DFT results

With r2SCAN+U, we obtain for NiSi(BO3)2 (space group R-3) a Ni local moment of 1.74 Bohr magnetons. With r2SCAN+U, we obtain for ZnMn2CrO6 (space group P1) a Cr local moment of 2.35 Bohr magnetons. With r2SCAN+U, we obtain for Sr2Cu3O4Br2 (space group I4/mmm) an O local moment of 0.08 Bohr magnetons. With DFT (r2SCAN), we obtain for MoNiAs (space group Pnma) a Mo local moment of 0.61 Bohr magnetons and a Ni local moment of 0.08 Bohr magnetons. With r2SCAN+U, we obtain for K2MnFeCl6 (space group I4/m) a Mn local moment of 4.47 Bohr magnetons and a Fe local moment of -3.60 Bohr magnetons. Calculations on Cs3Eu4Cl12 (space group Im-3) with r2SCAN+rVV10 yield a Eu local moment of 6.65 Bohr magnetons. With DFT (r2SCAN), we obtain for Co3Pt (space group Pmmn) a Pt local moment of 0.38 Bohr magnetons. Calculations on TiNi3Zn2 (space group P4/mmm) with DFT (r2SCAN) yield a Ti local moment of 0.37 Bohr magnetons. Calculations on ZnCr2TiO6 (space group R3) with r2SCAN+U yield a Ti local moment of 0.05 Bohr magnetons. With DFT (r2SCAN), we obtain for MnCuAuGa (space group F-43m) a Mn local moment of 4.01 Bohr magnetons, an Au local moment of 0.05 Bohr magnetons and a Ga local moment of -0.05 Bohr magnetons. Calculations on Pa2ClF8 (space group C2/m) with DFT (r2SCAN) yield a Pa local moment of 0.38 Bohr magnetons. With r2SCAN+U, we obtain for Ac3Ni2ScO9 (space group P-3m1) a Ni local moment of 1.15 Bohr magnetons.